{"formula": "exchange reaction Ta(CH3)3Cl2(g) + Al(CH3)3(g) → Ta(CH3)4Cl(g) + Al(CH3)2Cl(g)", "xc": "collision-limit rate theory on PW6B95-D3(BJ)//ωB97X-D3(BJ)", "remark": "not checked against measurements; no saddle was found, and the real rate may be far lower", "log10 of an upper bound on the rate constant in cm³ molecule⁻¹ s⁻¹ (100 °C, high-pressure limit)": -12.2, "log10 of an upper bound on the rate constant in cm³ molecule⁻¹ s⁻¹ (200 °C, high-pressure limit)": -11.3, "log10 of an upper bound on the rate constant in cm³ molecule⁻¹ s⁻¹ (300 °C, high-pressure limit)": -10.7, "log10 of an upper bound on the rate constant in cm³ molecule⁻¹ s⁻¹ (400 °C, high-pressure limit)": -10.3}
{"formula": "vapor-phase conversion of AlCl3 to Al(N(CH3)2)Cl2 by ligand exchange with SiH3N(CH3)2 (byproduct SiH3Cl)", "xc": "collision-limit rate theory on CCSD(T)//ωB97X-D3(BJ)", "remark": "not checked against measurements; no saddle was found, and the real rate may be far lower; the pair may be trapped as a complex", "log10 of an upper bound on the rate constant in cm³ molecule⁻¹ s⁻¹ (100 °C, high-pressure limit)": -11.6, "log10 of an upper bound on the rate constant in cm³ molecule⁻¹ s⁻¹ (200 °C, high-pressure limit)": -11.3, "log10 of an upper bound on the rate constant in cm³ molecule⁻¹ s⁻¹ (300 °C, high-pressure limit)": -11.0, "log10 of an upper bound on the rate constant in cm³ molecule⁻¹ s⁻¹ (400 °C, high-pressure limit)": -10.9}